First-principles data

| Crystal | Symmetry | experimental value | Method | Result |
|---|---|---|---|---|
| Li8TaNb7O24 | R3 | - | r²SCAN | mean Bader basin volume (Li) 3.0 Å³; mean Bader basin volume (Ta) 9.1 Å³; mean Bader basin volume (Nb) 9.1 Å³; mean Bader basin volume (O) 13.6 Å³ |
| Rb3Cr(OH)6 | R-3c | - | r2SCAN+U | net moment 0.00 μB/atom |
| MgSe | R-3m | MgSe (phase not stated): refractive index = 2.42 (at 589 nm); MgSe (rock salt, Fm-3m): refractive index = 2.44 (at 589 nm) | r2SCAN+rVV10 shifted to the HSE06 gap | refractive index at 589 nm (across c) 2.08; refractive index at 589 nm (along c) 2.04 |
| RaMn2Sb2 | I4/mmm | - | r2SCAN+rVV10 | electron density of states mass 1.0 m_e; effective density of conduction states at 300 K 2.6e+19 per cm³; distance to the next conduction band of its spin 0.09 eV; hole mass 0.84 m_e; hole density of states mass 1.9 m_e; effective density of valence states at 300 K 6.7e+19 per cm³ |